Crystal  Space group  Theory  Mean Bader charge (Fr) [e]  Mean Bader charge (Zn) [e]  Mean Bader charge (Br) [e]
FrZnBr3  C2/m  r2SCAN+rVV10  0.87  1.01  -0.63